{"formula": "P occupying Al sites at the coincidence-lattice interface of RuAl(110) against N-terminated TiN(111)", "case": "solute on the most compressed Al site, one per 1.64 nm², 13:21 cell match, 11.3° rotation, TiN strain 1.7% and -1.2%", "xc": "r²SCAN", "remark": "not checked against measurements; an idealized interface, with no sites tried inside the TiN", "segregation energy relative to a substitutional site in bulk RuAl (negative = favorable segregation) [eV]": 0.89}